Simulation summary

crystal	symmetry	case	method	remark	result
HfSn₃O₈	Pmmm	-	GGA-PBEsol	-	hole effective mass (harmonic mean over directions) 1.525 m₀
ordered WSe₁.₇₅Te₀.₂₅	P3m1	-	GGA-PBE	-	hole effective mass (harmonic mean over directions) 1.111 m₀
Tl₂CdSnTe₄	I-42m	uniaxial strain ∥ [110]: -0.75%	GGA-PBE	-	hole effective mass (harmonic mean over directions) 0.434 m₀; elastic strain energy 0.180 meV/atom; σ (uniaxial, tension positive) -0.198 GPa
YAlGa₂N₄	Pm	-	r²SCAN+D3(BJ)	-	hole effective mass (harmonic mean over directions) 2.748 m₀
LaLuF₆	P2/m	-	GGA-PBE	doubtful	hole effective mass (harmonic mean over directions) 5.774 m₀
ordered K₀.₅Li₀.₅NbO₃	R3	-	mBJ	-	hole effective mass (harmonic mean over directions) 1.984 m₀
Al2PAs	R3m	-	PW91	-	hole effective mass (harmonic mean over directions) 0.278 m₀
Bi₄PO₄Cl	C2/m	-	GGA-PBE	-	hole effective mass (harmonic mean over directions) 0.574 m₀